Calculated properties

| Compound | Space group | Case | experimental value | Functional | Remark | Result |
|---|---|---|---|---|---|---|
| orthorhombic Zn₄SSe₂Te | Amm2 | substitutional In impurity at the Zn site (next to 2 Se and 2 Te), site fraction 1/16 | - | r²SCAN | - | lattice constant a 4.073 Å; b-axis lattice constant 8.181 Å; c-axis length 11.52 Å; average bond length at the dopant site (4 nearest neighbors) 2.671 Å; relative change in mean atomic volume 2.821 % |
| Zr₃AlC₂ MAX phase | - | substitutional Hf impurity at the Zr site (3-fold site), site fraction 1/24 | - | r²SCAN | - | lattice constant a 3.333 Å; c-axis length 19.92 Å; average bond length at the dopant site (3 nearest neighbors) 2.231 Å; relative change in mean atomic volume -0.207 % |
| orthorhombic Pb₂SeTe | Imma | - | - | r²SCAN | - | lattice constant a 9.003 Å; b-axis lattice constant 12.73 Å; c-axis length 8.997 Å |
| 12H-CdI2 | P-3m1 | - | CdI2 (α): density = 5.67 g/cm³ | HSE06+D3 | - | lattice constant a 4.275 Å; c-axis length 42.33 Å; crystal density 5.445 g/cm3; mean nearest-neighbour (NN) spacing 3.001 Å; mean interlayer distance 7.056 Å |
| trigonal Hf₈Al₂C₃N₃ | P3̄m1 | - | - | r²SCAN | - | lattice constant a 3.247 Å; c-axis length 24.68 Å |
| trigonal Pd-In compound Pd₂In₃ | P3̄m1 | substitutional Ti impurity at the In site (11-fold site), with 16.7% titanium | - | r²SCAN | - | lattice constant a 4.525 Å; c-axis length 5.505 Å; average bond length at the dopant site (11 nearest neighbors) 2.936 Å; relative change in mean atomic volume -2.273 % |
| monoclinic MgZn₃S₃Te | Pm | substitutional Li impurity at the Zn site (site 3 of 3), with 8.33% lithium | - | r²SCAN | - | lattice constant a 6.604 Å; b-axis lattice constant 3.875 Å; c-axis length 6.989 Å; average bond length at the dopant site (4 nearest neighbors) 2.499 Å; relative change in mean atomic volume -0.648 % |
| Zn2GeO4 | I41/amd | Ga substituting for Ge, 1 in 4 | - | r²SCAN | - | lattice constant a 5.897 Å; c-axis length 8.394 Å; average bond length at the dopant site (4 nearest neighbors) 1.875 Å; relative change in mean atomic volume 0.441 % |
| Chevrel-phase Mo₃Se₄ | - | substitutional Ta impurity at the Mo site, site fraction 1/12 | - | r²SCAN | - | lattice constant a 9.737 Å; c-axis length 11.30 Å; average bond length at the dopant site (9 nearest neighbors) 2.753 Å; relative change in mean atomic volume -0.744 % |
| CV2 | - | (110) film, about 7 Å thick | - | PBEsol | - | lattice constant a 4.981 Å; b-axis lattice constant 7.246 Å; mean nearest-neighbour (NN) spacing 1.942 Å; thickness excluding van der Waals radii 5.838 Å |
| TlSbO4 | Cmmm | - | - | PBEsol | - | lattice constant a 6.853 Å; b-axis lattice constant 7.217 Å; c-axis length 3.237 Å; crystal density 8.093 g/cm3; mean nearest-neighbour (NN) spacing 2.033 Å; minimum distance between any two atoms 1.967 Å |
| cubic Si₃As₄ | P4̄3m | - | - | r²SCAN | - | lattice constant a 5.327 Å |
| C40 TaSi₂ | P6₄22 | substitutional Au impurity at the Ta site, with 16.7% gold | - | r²SCAN | - | lattice constant a 4.756 Å; c-axis length 6.748 Å; average bond length at the dopant site (10 nearest neighbors) 2.779 Å; relative change in mean atomic volume 1.552 % |
| cubic Pt-Cu compound PtCu₃ | Pm3̄m | substitutional Zr impurity at the Cu site, site fraction 1/24 | - | r²SCAN | - | lattice constant a 3.714 Å; average bond length at the dopant site (12 nearest neighbors) 2.700 Å; relative change in mean atomic volume 2.501 % |
| tetragonal Ta-Mo compound Ta₄Mo₃ | I4/mmm | - | - | r²SCAN | - | lattice constant a 3.225 Å; c-axis length 22.63 Å |
| tetragonal Au-Cu-Zn compound AuCu₄Zn₄ | I4/mmm | - | - | r²SCAN | - | lattice constant a 7.949 Å; c-axis length 3.738 Å; crystal density 10.02 g/cm3; mean nearest-neighbour (NN) spacing 2.555 Å; mean separation ⟨d⟩ between zinc and its 12 closest neighbors 2.659 Å |
| orthorhombic Al₂AsSb | Pmc2₁ | - | - | HSE06 | - | lattice constant a 4.180 Å; b-axis lattice constant 7.237 Å; c-axis length 6.871 Å; crystal density 4.004 g/cm3; mean nearest-neighbour (NN) spacing 2.517 Å; minimum distance between any two atoms 2.468 Å |
| 2H-TaSe₂ | - | substitutional As impurity at the Ta site, site fraction 1/8 | - | rVV10 | - | lattice constant a 3.529 Å; c-axis length 13.06 Å; average bond length at the dopant site (6 nearest neighbors) 2.729 Å; relative change in mean atomic volume 1.667 % |
| TiCuAl2 | Cm | W substituting for Ti, 1 in 9 | - | r²SCAN | - | lattice constant a 4.838 Å; b-axis lattice constant 2.796 Å; c-axis length 8.989 Å; average bond length at the dopant site (12 nearest neighbors) 2.756 Å; relative change in mean atomic volume -0.275 % |
| AgCuInGaSe4 | I-4 | Tl substituting for In, 1 in 4 | - | r²SCAN | - | lattice constant a 5.917 Å; c-axis length 11.37 Å; average bond length at the dopant site (4 nearest neighbors) 2.704 Å; relative change in mean atomic volume 0.624 % |
| Ag2SiTe3 | Cm | - | - | r²SCAN | - | lattice constant a 7.688 Å; b-axis lattice constant 13.19 Å; c-axis length 7.217 Å |
| tetragonal strontium iron aluminum oxide Sr₂FeAlO₆ | P4/mmm | substitutional Si impurity at the Al site, site fraction 1/4 | - | r²SCAN | - | lattice constant a 3.782 Å; c-axis length 7.553 Å; average bond length at the dopant site (6 nearest neighbors) 1.818 Å; relative change in mean atomic volume -1.358 % |
| hexagonal LiO | - | substitutional Ca impurity at the Li site (site 1 of 2), site fraction 1/36 | - | r²SCAN | - | lattice constant a 3.129 Å; c-axis length 7.768 Å; average bond length at the dopant site (6 nearest neighbors) 2.246 Å; relative change in mean atomic volume 3.442 % |
| monoclinic Co-Pt-Cu compound Co₂PtCu₂ | C2/m | - | - | r²SCAN | doubtful: the cell's symmetry or starting geometry may have kept it from a lower structure | lattice constant a 4.440 Å; b-axis lattice constant 12.90 Å; c-axis length 2.630 Å |